DFT results

With rev-vdW-DF2, we obtain for the band of the N-C stretch of CH2 bonded to C and N (mixed with the N-C stretch of CH3 bonded to N; C-C stretch of CH3 bonded to C; the 2nd highest in wavenumber of 3 such; one mode per cell) at the reacting site before the step O-H* + O-Hf(NEtMe)3* → (O)2Hf(NEtMe)2* + HNEtMe (earlier: Hf(NEtMe)4 binds at O-H and loses NEtMe as HNEtMe) on amorphous SiO2 with 4.1 OH per nm² (1.5 nm² cell) (remark: not checked against measurements; one small patch, and a learned potential made the glass) an infrared intensity per cell for polarization perpendicular to the surface of 0.4 km/mol.